First-principles data

Compound, System, Method, Remark, Hf-177 isotropic HFCC [MHz], b(¹⁷⁷Hf) in A∥ = a + 2b [MHz]
monoclinic HfO₂, "defect pair of C on the O site and interstitial F, charge 0, spin 1/2, on the O site with 3 Hf at a mean 2.08 Å, about C1 symmetry, nucleus: Hf with 7 O at 2.04 to 2.22 Å, 3.29 Å from the atom with the most spin", DD-PBE0 on HSE06 geometries, "a lower, rearranged state exists; the isotropic part lacks core polarization", 32.4, 1.92